formula & space group & theory & result & lab value \\
\hline
CsCl-type CaPd & Pm-3m & DFT (r2SCAN) & density 5.65 g/cm³; energy above competing phases 11 meV/atom; cohesive energy 3.75 eV/atom; states at Fermi level 0.33 per eV per atom & - \\
strontium nickel germanide (SrNiGe₂) & Cmcm & r2SCAN+rVV10 & density 6.21 g/cm³; energy above competing phases -12 meV/atom; cohesive energy 4.31 eV/atom; states at Fermi level 0.50 per eV per atom & - \\
Chevrel-phase PbMo₆S₈ & - & DFT (r2SCAN) & density 5.98 g/cm³; energy above competing phases -14 meV/atom; cohesive energy 4.81 eV/atom; states at Fermi level 0.50 per eV per atom & density = 6.18 g/cm³ (Chevrel) \\
HgCdSe2 & P-4m2 & r2SCAN+rVV10 & density 6.81 g/cm³; energy above competing phases 17 meV/atom; cohesive energy 2.34 eV/atom & - \\
lanthanum tantalum fluoride (LaTaF₈) & P4̄2m & DFT (r2SCAN) & density 6.28 g/cm³; cohesive energy 5.76 eV/atom & - \\
potassium copper sulfide (KCu₂S₂) & I4/mmm & DFT (r2SCAN) & density 4.00 g/cm³; energy above competing phases -15 meV/atom; cohesive energy 3.61 eV/atom; states at Fermi level 0.59 per eV per atom & - \\
Li₄O(O₂) & P6̄m2 & DFT (r2SCAN) & density 2.26 g/cm³; cohesive energy 3.74 eV/atom & - \\
molybdenum rhenium aluminum silicide (Mo₂ReAlSi₅) & Fmm2 & DFT (r2SCAN) & density 7.52 g/cm³; energy above competing phases 17 meV/atom; cohesive energy 5.55 eV/atom; states at Fermi level 0.07 per eV per atom & - \\
costibite (CoSbS) & - & DFT (r2SCAN) & density 6.92 g/cm³; energy above competing phases 10 meV/atom; cohesive energy 3.77 eV/atom & density = 6.89 g/cm³ (costibite, calculated from cell, X-ray) \\
strontium ruthenium cadmium hydride (SrRuCdH₆) & F4̄3m & DFT (r2SCAN) & density 5.45 g/cm³; energy above competing phases 4 meV/atom; cohesive energy 2.92 eV/atom & - \\
In₂Se₂S & Cc & DFT (PBEsol) & density 5.01 g/cm³ & - \\
sodium radium iodide (NaRaI₃) & Pnma & DFT (r2SCAN) & density 4.96 g/cm³; energy above competing phases 8 meV/atom; cohesive energy 3.08 eV/atom & - \\
lanthanum indium boride (La₃InB) & Pm3̄m & DFT (r2SCAN) & density 5.89 g/cm³; energy above competing phases 196 meV/atom; cohesive energy 4.35 eV/atom; states at Fermi level 1.05 per eV per atom & - \\
calcium ruthenium arsenide (CaRu₂As₂) & I4/mmm & DFT (PBEsol) & density 7.36 g/cm³; states at Fermi level 0.30 per eV per atom & - \\
lanthanum thorium bismuth antimonide (LaTh₂BiSb₂) & P3̄m1 & DFT (r2SCAN) & density 8.63 g/cm³; energy above competing phases 28 meV/atom; cohesive energy 5.01 eV/atom; states at Fermi level 0.61 per eV per atom & - \\
tantalum iridium silicide (Ta₆IrSi) & Pm3̄ & DFT (r2SCAN) & density 16.12 g/cm³; energy above competing phases 113 meV/atom; cohesive energy 7.84 eV/atom; states at Fermi level 0.85 per eV per atom & - \\
LiBeP & P4/nmm & r2SCAN+rVV10 & density 2.01 g/cm³; energy above competing phases -127 meV/atom; cohesive energy 3.68 eV/atom & density = 1.98 g/cm³ (anti-PbFCl type) \\
double perovskite Sr2AlTaO6 & Fm-3m & DFT (r2SCAN) & density 6.74 g/cm³; energy above competing phases -55 meV/atom; cohesive energy 6.59 eV/atom & - \\
rubidium sodium bromide (RbNaBr₆) & P2/m & DFT (r2SCAN) & density 3.48 g/cm³; energy above competing phases 17 meV/atom; cohesive energy 2.19 eV/atom & - \\
K6HCl3 & P3m1 & r2SCAN+rVV10 & density 1.55 g/cm³; energy above competing phases 34 meV/atom; cohesive energy 2.58 eV/atom; states at Fermi level 0.16 per eV per atom & - \\
KSnSb & P3m1 & r2SCAN+rVV10 & density 4.30 g/cm³; energy above competing phases 13 meV/atom; cohesive energy 2.81 eV/atom & - \\
defect chalcopyrite CdIn₂Te₄ & I4̄ & r2SCAN+rVV10 & density 5.73 g/cm³; energy above competing phases -18 meV/atom; cohesive energy 2.85 eV/atom & density = 5.88 g/cm³ (tetragonal) \\
rubidium platinum zinc oxide (Rb₄PtZnO₂) & C2/m & r2SCAN+rVV10 & density 5.02 g/cm³; energy above competing phases 162 meV/atom; cohesive energy 2.94 eV/atom & - \\
cadmium tin selenide (Cd₃SnSe₅) & P1 & r2SCAN+rVV10 & density 5.55 g/cm³; energy above competing phases 35 meV/atom; cohesive energy 2.93 eV/atom & - \\
potassium cadmium zinc antimonide (K₃Cd₂ZnSb₃) & Cmcm & r2SCAN+rVV10 & density 4.38 g/cm³; energy above competing phases 21 meV/atom; cohesive energy 2.21 eV/atom & - \\
zirconium osmium nitride (Zr₂OsN₂) & I4/mmm & DFT (r2SCAN) & density 10.56 g/cm³; cohesive energy 7.30 eV/atom; states at Fermi level 0.31 per eV per atom & - \\
magnesium tungsten rhenium oxide (Mg₂WRe₂O₁₂) & C2/c & DFT (r2SCAN) & density 4.39 g/cm³; energy above competing phases 30 meV/atom; cohesive energy 5.80 eV/atom & - \\
N₂BrCl & Imma & r2SCAN+D4 & density 2.04 g/cm³; energy above competing phases 24 meV/atom & - \\
Sc-Cu-Au compound ScCuAu & Cmcm & DFT (r2SCAN) & density 9.80 g/cm³; cohesive energy 4.34 eV/atom; states at Fermi level 0.452 per eV per atom & - \\
barite-type BaBeF₄ & - & DFT (r2SCAN) & density 4.49 g/cm³; energy above competing phases -98 meV/atom; cohesive energy 5.50 eV/atom & - \\
Sb(SeO₃)F & P2₁/m & r2SCAN+D4 & density 4.48 g/cm³; energy above competing phases 40 meV/atom & - \\
rubidium titanium oxide (Rb₂Ti₆O₁₃) & C2/m & DFT (r2SCAN) & density 3.40 g/cm³; energy above competing phases 27 meV/atom; cohesive energy 6.33 eV/atom & - \\